| compound | symmetry | functional | result |
|---|---|---|---|
| SrRuSn2 | P21/m | r2SCAN meta-GGA | avg. Bader charge (Sr) 1.39 e; avg. Bader charge (Ru) -0.90 e; avg. Bader charge (Sn) -0.24 e |
| V3FeRh2 | Cmmm | r2SCAN meta-GGA | avg. Bader charge (V) 0.99 e; avg. Bader charge (Fe) -0.60 e; avg. Bader charge (Rh) -1.19 e |
| Hf2Fe | I4/mcm | r2SCAN meta-GGA | avg. Bader charge (Hf) 0.91 e; avg. Bader charge (Fe) -1.83 e |
| hexagonal Ge2Sb2Te5 | - | r2SCAN+rVV10 | avg. Bader charge (Ge) 0.35 e; avg. Bader charge (Sb) 0.55 e; avg. Bader charge (Te) -0.36 e |
| CuF2 | Cmmm | r2SCAN+U | avg. Bader charge (Cu) 1.45 e; avg. Bader charge (F) -0.72 e |
| Hf2Al3Ge2 | C2/m | r2SCAN meta-GGA | avg. Bader charge (Hf) 1.11 e; avg. Bader charge (Al) 0.26 e; avg. Bader charge (Ge) -1.51 e |
| NaYbAs2O7 | C2 | r2SCAN meta-GGA | avg. Bader charge (Na) 0.90 e; avg. Bader charge (Yb) 2.26 e; avg. Bader charge (As) 2.87 e; avg. Bader charge (O) -1.27 e |
| BaSbF6 | C2/m | r2SCAN meta-GGA | avg. Bader charge (Ba) 1.78 e; avg. Bader charge (Sb) 2.82 e; avg. Bader charge (F) -0.77 e |
| Ca6Ni2Cu | Immm | r2SCAN meta-GGA | avg. Bader charge (Ca) 1.13 e; avg. Bader charge (Ni) -1.91 e; avg. Bader charge (Cu) -2.11 e |
| C4H10CaN2O5 | P-1 | r2SCAN+rVV10 | avg. Bader charge (Ca) 1.65 e; avg. Bader charge (C) 1.02 e; avg. Bader charge (O) -1.30 e; avg. Bader charge (N) -1.17 e; avg. Bader charge (H) 0.31 e |
| Cm4TiO4Se4 | C2/m | r2SCAN meta-GGA | average Bader charge of Cm 1.98 e; avg. Bader charge (Ti) 1.98 e; avg. Bader charge (O) -1.31 e; avg. Bader charge (Se) -1.16 e |
| NaAg2SnF8 | P2/m | r2SCAN+rVV10 | avg. Bader charge (Na) 0.91 e; avg. Bader charge (Ag) 1.06 e; avg. Bader charge (Sn) 2.82 e; avg. Bader charge (F) -0.73 e |
| LaPdIn | Pnma | r2SCAN meta-GGA | avg. Bader charge (La) 1.41 e; avg. Bader charge (Pd) -1.23 e; avg. Bader charge (In) -0.17 e |
| SrMgBi2 | I4/mmm | r2SCAN+rVV10 | avg. Bader charge (Sr) 1.39 e; avg. Bader charge (Mg) 1.50 e; avg. Bader charge (Bi) -1.45 e |
| La2Rh3AuSb4 | P-4m2 | r2SCAN meta-GGA | avg. Bader charge (La) 1.60 e; avg. Bader charge (Rh) -0.85 e; avg. Bader charge (Au) -0.77 e; avg. Bader charge (Sb) 0.03 e |
| Ag3Te2 | P-42_1m | r2SCAN+rVV10 | avg. Bader charge (Ag) 0.15 e; avg. Bader charge (Te) -0.23 e |